First-principles data

| crystal | symmetry | theory | K$_0$ [GPa] |
|---|---|---|---|
| ordered Ge$_{0.125}$Si$_{0.875}$ | P$\bar{4}$3m | r²SCAN | 94 |
| Y2FeC2 | C2/m | r²SCAN | 100 |
| Cu2Sb-type MnAlGe | P4/nmm | r²SCAN | 110 |
| Be$_3$ZnTe$_4$ | I$\bar{4}$2m | r²SCAN | 57 |
| Re$_3$Ge$_7$ | Cmcm | r²SCAN | 165 |
| InY$_3$O$_6$ | Ia$\bar{3}$ | r²SCAN | 151 |
| ZrGa | I41/amd | r²SCAN | 123 |
| GaNb$_2$C MAX phase | P6$_3$/mmc | r²SCAN | 188 |